[RPBE] hcp-Ru STGB (101̄2)[12̄10] with Ni solute, one solute atom per 0.69 nm² (remark: only its sign in r2SCAN was checked against measurements): Rice-Wang change in the work of separation per solute atom (negative if embrittling) (solute at its most stable site on either fracture surface) = -0.14 eV
[DFT-r2SCAN] a regular Si-Si bond with added NH near the interface of SiO2 on Si(001) (model 3), 1.6 Å into the Si from interface 1 (remark: one site in one model; a lower structure may be missing; not checked against measurements): passivation reaction energy (negative if exothermic) exchanging atoms with N2 molecules and H2 molecules (Fermi level at mid-gap of Si) = -1.38 eV, passivation reaction energy (negative if exothermic) from NH3, releasing H2 (Fermi level at mid-gap of Si) = -0.39 eV
[CCSD(T)//ωB97X-D3(BJ)] the gas-phase dissociative ionization e⁻ + CH2CN → CN + CH2⁺ + 2 e⁻, parent molecule: cyanomethyl radical (remark: not checked against measurements): thermochemical threshold energy at 0 K = 16.15 eV
[DFT-r2SCAN] oxygen vacancy with incorporated sulfur near the interface between amorphous HfO₂ and the amorphous In₂O₃ beneath it, 0.6 Å into the amorphous In2O3 from interface 1 (remark: one site in one model; the glass itself may hold the carrier; the passivant doesn't stay bonded at the defect; includes a wider rearrangement of the stack; the same calculation in HSE06 missed its lab check): transition level above valence band of amorphous In2O3 (+4/+2) = 0.92 eV